crystal, system, functional, remark, ground-state Bader charge of Ru [e], "QTAIM charge of Ru in the presence of the core hole, including the hole's charge [e]"
bare Ru(0001), "surface Ru atom (bonded to H and 9 Ru; level with the adsorbate-free surface's top heavy atom; one of 2 alike) beside the adsorbed product of the step NMe2* → MeN=CH2* + H* (earlier: NMe2 is adsorbed alone), coverage 0.99 per nm²", r²SCAN on r²SCAN+rVV10 geometries, the product may have lower forms, 0.01, -0.27